Calculated properties

r2SCAN+rVV10 gives a C atom (bonded to 3 H and Si; one of 3 alike) of intact adsorbed SiMe3(OMe) on dried amorphous SiO2 surface with strained, exposed Si and a free OH density of 1.4 nm⁻² (coverage 0.69 × 10¹⁴ cm⁻²) (remark: one small patch, and a learned potential made the glass; the surface is metastable, as it has a lower form) a bond length d(C-H) of 1.09 Å, a bond length d(C-Si) of 1.85 Å and a perpendicular height above the outermost heavy atom of the adsorbate-free substrate of 1.2 Å.